First-principles data

Within r²SCAN+rVV10, Tm-doped, O-deficient tetragonal HfO2 (P42/nmc) with Tm on 6.25% of cation sites and compensating vacancies on 1.56% of O sites (zero stress, one Hf30Tm2O63 special quasirandom structure (SQS)) is found to have a mean Bader charge on Tm atoms of 2.23 e, a mean Bader charge on Hf atoms of 2.74 e and a mean Bader charge on O atoms of -1.37 e.